Calculated properties

[PBEsol] intermetallic Ti3NbRu3Co (Amm2), Al_Co, 1 in 4: substitution energy = 0.11 eV